gaseous triethylantimony (SbEt3), Sb atom (bonded to 3 C), isolated molecule; r2SCAN+rVV10; Sb–C bond length: 2.18 Å